First-principles data

According to r2SCAN with HSE06 band edges, Al on Zn's site in Zn3WN4 (space group Pmn21) (site 4b at 0.25 0.33 0.5) (remark: further charges may be stable) has a (+/0) CTL above the VBM of 3.31 eV and a (+/0) CTL below the CBM of 0.54 eV. At the hybrid DFT (HSE06) level, a Cl atom occupying a Se lattice site (ClSe) in antifluorite disodium selenide shows a (+/0) CTL above the VBM of 2.96 eV and a (+/0) CTL below the CBM of 0.09 eV.